First-principles data

ZrSiO4 (space group I41/amd), Mg migration by the interstitial mechanism, path: the lowest for long-range travel along one line, charge +2 / HSE (remark: not checked against measurements) / migration barrier: 0.31 eV / ΔV$_{m}$ (> 0 if the migration barrier rises under compression): 1.5 Å3 / rate of change of the diffusion barrier with equibiaxial tensile strain in the (001) plane: -54 meV/% / strain derivative of the migration barrier for uniaxial stress along [100] (tensile strain positive): -26 meV/%
diffusion of the Ti self-interstitial along the (011) twin boundary in C54 TiSi2, in the a<b<c setting / RPBE (remark: not checked against measurements; a path might leave an antisite behind) / ΔE$_{m}$ ([100]): 2.15 eV / ΔE$_{m}$ ([01$\bar{1}$]): 0.99 eV / lowest-direction migration energy relative to bulk: 0.04 eV / migration barrier in the easiest direction minus the bulk's, plus the segregation energy: -1.55 eV
Ru (space group No. 194), vacancy (VRu) / RPBE (remark: the same calculation in r2SCAN missed its lab check on diffusion in compounds, but not in pure metals) / migration barrier perpendicular to the c axis: 2.21 eV / activation energy for diffusion in the basal plane (formation + migration): 4.91 eV / E$_{m}$ along c: 2.21 eV / c-axis activation enthalpy of diffusion, ΔH$_{f}$ + ΔH$_{m}$: 4.91 eV
TiTaN2 (space group I41/amd), Al migration by the vacancy mechanism, an ordered alloy, on N's site, paired with a vacancy of N / RPBE on r2SCAN geometries (remark: not checked against measurements; activation energies built on it missed their lab check) / migration barrier E$_{m}$ (∥ [010]): 1.62 eV / upper bound on the 3D migration barrier: 1.64 eV / highest saddle-point energy for solute jumps, relative to the most stable solute–vacancy pair: 1.07 eV
WSi$_{2}$ (space group No. 139), Ni$_\text{i}$ migration / r²SCAN (remark: not checked against measurements; a lower path may be missing) / migration energy in the (001) plane: 3.95 eV / upper bound on the 3D migration barrier: 4.23 eV
Ta$_{4}$N$_{3}$ (space group No. 139), Cu$_\text{i}$ migration, alloy with ordered site occupancies / r²SCAN (remark: not checked against measurements; a lower path may be missing) / migration energy in the (001) plane: 4.10 eV / upper bound on the 3D migration barrier: 4.51 eV / E$_{sol}$ of Cu at the highest saddle point (μ_Cu = E$_{bulk}$): 7.55 eV
LuSi (space group No. 63), Si monovacancy (VSi) / r²SCAN (remark: this method missed its lab check on diffusion in compounds; a lower path may exist) / migration barrier along the a axis: 4.18 eV / activation energy for diffusion along a (formation + migration), stoichiometric crystal at 300 °C: 6.29 eV / E$_{m}$ along b: 4.31 eV / activation energy Q for diffusion ∥ b, defect formation energy plus migration barrier, stoichiometric compound at 300 °C: 6.41 eV
diffusion of the Ru vacancy along the Σ3 (112)[1-10] symmetric tilt grain boundary in CsCl-type RuAl / r²SCAN (remark: not checked against measurements) / ΔE$_{m}$ ([1$\bar{1}$0]): 1.85 eV / ΔE$_{m}$ ([11$\bar{1}$]): 2.50 eV / lowest-direction migration energy relative to bulk: -0.25 eV / migration barrier in the easiest direction minus the bulk's, plus the segregation energy: -0.42 eV